- AlGeO₃ [P3̄1m, trigonal]: r2SCAN meta-GGA lattice thermal conductivity in its best direction at 300 K by the Boltzmann equation in r2SCAN 50.64 W/(m K)